DFT results

* LiGaC (P63/mmc): MACE-MPA-0 (machine-learned potential) lowest optical phonon at the zone centre (negative if imaginary) -88.23 cm⁻¹
* W2MoSi6 (C222), +2% biaxial strain in the (001) plane: DFT-PBEsol lowest optical phonon at the zone centre (negative if imaginary) 151.4 cm⁻¹
* Ag3Cu3Sn2 (Pm): PET-OMAD-S (machine-learned potential) lowest optical phonon at the zone centre (negative if imaginary) 63.49 cm⁻¹
* Mg2GeSiO6 (Cc): SevenNet-0 (machine-learned potential) lowest optical phonon at the zone centre (negative if imaginary) 125.7 cm⁻¹
* Cs2TlNiF6 (Fm-3m): DFT-PBEsol lowest optical phonon at the zone centre (negative if imaginary) 68.64 cm⁻¹
* SrZrNi4Si4 (P4mm): SevenNet-l3i5 (machine-learned potential) lowest optical phonon at the zone centre (negative if imaginary) 85.06 cm⁻¹
* CoPt2NiSi4 (Pm): SevenNet-0 (machine-learned potential) lowest optical phonon at the zone centre (negative if imaginary) 62.46 cm⁻¹
* Re3As2S3 (P-62m): PET-OMAD-S (machine-learned potential) lowest optical phonon at the zone centre (negative if imaginary) 78.03 cm⁻¹
* Li2PbSnTe4 (I-4): DFT-PBEsol lowest optical phonon at the zone centre (negative if imaginary) 17.23 cm⁻¹
* KBaZrNbO6 (F-43m), +1.6% biaxial strain in the (001) plane, other dimensions held: DFT-PBEsol lowest optical phonon at the zone centre (negative if imaginary) -73.07 cm⁻¹, mean electronic relative permittivity 5.398, long-wavelength refractive index (mean over directions) 2.323, birefringence (extraordinary less ordinary index) 0.000
* YSc3AlInAs6 (Pmm2): SevenNet-l3i5 (machine-learned potential) lowest optical phonon at the zone centre (negative if imaginary) 30.93 cm⁻¹
* SrZrO2Te (P4/mmm): r2SCAN+D3(BJ) lowest optical phonon at the zone centre (negative if imaginary) -171.4 cm⁻¹
* rhombohedral antimony selenide: PET-OMat-S+D3(BJ) (machine-learned potential) lowest optical phonon at the zone centre (negative if imaginary) 54.91 cm⁻¹
* MgAg2Al (Fm-3m): vdW-DF-C09 lowest optical phonon at the zone centre (negative if imaginary) 103.9 cm⁻¹
* LiAg2Cd (Fm-3m): PET-MAD-S 1.6 (machine-learned potential) lowest optical phonon at the zone centre (negative if imaginary) 89.98 cm⁻¹
* ZrSi5N8 (Pm): PET-OMat-S (machine-learned potential) lowest optical phonon at the zone centre (negative if imaginary) 46.27 cm⁻¹